DFT results

According to TASK on r²SCAN geometries, B-substituted Si$_3$Ge (P-4m2, 12.5% of the Ge sublattice, dopant concentration 1.5×10²¹ cm⁻³) (ordered alloy, neutral dopants in a periodic supercell, undoped r2SCAN lattice parameters, without SOC) (remark: not checked against measurements) has a ratio of free-hole concentration to dopant concentration of 1.

At the LAK on r²SCAN geometries level, InAs (F-43m) with Zn on 3.12% of the In sites (5.6×10²⁰ cm⁻³) (periodic array of neutral dopants, at the undoped r2SCAN+rVV10 lattice, no spin-orbit coupling) (remark: not checked against measurements) shows a ratio of free-hole concentration to dopant concentration of 1.

According to r²SCAN, c-Si (Fd-3m) containing 1.5×10²¹ B atoms per cm³ on lattice sites (3.12 at.%) (periodically repeated neutral dopants, lattice constants fixed at the undoped r2SCAN values, no SOC) (remark: not checked against measurements) has a ratio of free-hole concentration to dopant concentration of 1.

According to r²SCAN, P-4m2 Si$_3$Ge with 7.5×10²⁰ B atoms/cm³ occupying 2.08% of the Si positions (ordered alloy, periodic array of neutral dopants, site beside 4 Si, at the undoped r2SCAN lattice, site symmetry -42m, no spin-orbit coupling) (remark: not checked against measurements; another form is close in energy, and other methods may prefer it) has a ratio of free-hole concentration to dopant concentration of 1.

According to LAK on r²SCAN+rVV10 geometries, substitutionally doped 2H-MoS$_2$ (P63/mmc, As on S, site fraction 6.25%, N_As = 2.3×10²¹ cm⁻³) (layered crystal in bulk form, neutral dopant superlattice, r2SCAN+rVV10 cell parameters of the undoped host, SOC excluded) (remark: not checked against measurements) has a ratio of free-hole concentration to dopant concentration of 1.

At the r²SCAN on r²SCAN+rVV10 geometries level, Nb-doped 2H-WSe$_2$ (P63/mmc) with 4.17% of W sites substituted (6.7×10²⁰ cm⁻³) (layered crystal in bulk form, neutral dopant superlattice, r2SCAN+rVV10 cell parameters of the undoped host, SOC excluded) (remark: not checked against measurements) shows a ratio of free-hole concentration to dopant concentration of 1.

At the r²SCAN level, SiGe:In (F-43m, N_In = 8.7×10²⁰ cm⁻³, 3.7% of Si sites) (ordered alloy, neutral dopants in a periodic supercell, undoped r2SCAN lattice parameters, without SOC) (remark: not checked against measurements) shows a ratio of free-hole concentration to dopant concentration of 1.

At the LAK on r²SCAN geometries level, GaAs:Mg (F-43m, N_Mg = 6.9×10²⁰ cm⁻³, 3.12% of Ga sites) (periodically repeated neutral dopants, lattice constants fixed at the undoped r2SCAN values, no SOC) (remark: not checked against measurements) shows a ratio of free-hole concentration to dopant concentration of 1.